DFT results

r2SCAN+rVV10 gives Al substituting for Cu (next to 4 Cu and 8 Rh) in Rh4Cu5 (I4/mmm) (1 in 15) a density of states within about 0.4 eV of the Fermi level of 1.006 states/eV per atom. DFT-r2SCAN predicts that substitutional cobalt on the iridium site (Co_Ir) in La2Ir2Ni (C2/m) (1 out of 12) has a density of states within about 0.4 eV of the Fermi level of 0.625 states/eV per atom. r2SCAN+D3(BJ) predicts that a neutral indium monovacancy (V_In) (site 2 of 4) in ZnIn5Te8 (C2) (supercell size: 28 atoms) has a density of states within about 0.4 eV of the Fermi level of 0.285 states/eV per atom. r2SCAN+D3(BJ) predicts that HfZr2N (Cmc21) has a density of states within about 0.4 eV of the Fermi level of 0.604 states/eV per atom. r2SCAN+SOC gives a neutral palladium monovacancy (V_Pd) (next to 2 Ca, 8 Pd and 2 Y) in CaYPd6 (P4/mmm) (supercell size: 32 atoms) a density of states within about 0.4 eV of the Fermi level of 0.605 states/eV per atom. rVV10 gives substitutional scandium on the hafnium site (Sc_Hf) (site 3 of 4) in ordered HfS0.25Se0.75Te (Pm) (1 out of 8) a density of states within about 0.4 eV of the Fermi level of 0.229 states/eV per atom. r2SCAN+SOC gives Hf2Pt9Zn (P4/mmm) a density of states within about 0.4 eV of the Fermi level of 0.496 states/eV per atom. r2SCAN+rVV10 gives substitutional copper on the magnesium site (Cu_Mg) in MgRu2Al3 (P4/mmm) (1 out of 9) (remark: doubtful) a density of states within about 0.4 eV of the Fermi level of 0.266 states/eV per atom. DFT-HSE06 predicts that As substituting for Ge (site 2 of 2) in Ba4Ge2O (P21/m) (25% As) has a density of states within about 0.4 eV of the Fermi level of 0.315 states/eV per atom. In the lab, FePd3 (Cu3Au type, Pm-3m) shows an ordered moment of 2.7 μB (for Fe). DFT-r2SCAN gives FePd3 (I4/mmm) a density of states within about 0.4 eV of the Fermi level of 0.669 states/eV per atom, a spin polarisation near the Fermi level of -39.40 % and a largest spin moment on one atom of 3.443 μB. HSE12s predicts that Pt4NiPd3Au4Ga4 (I4mm) has a density of states within about 0.4 eV of the Fermi level of 0.219 states/eV per atom and an energy of mixing from PtPdAuGa and PtNiAuGa in the P4mm structure of 10.03 meV/atom. r2SCAN+SOC predicts that a neutral calcium-on-platinum antisite (Ca_Pt) in CaPt3B (P-6m2) (supercell size: 30 atoms) has a density of states within about 0.4 eV of the Fermi level of 0.297 states/eV per atom.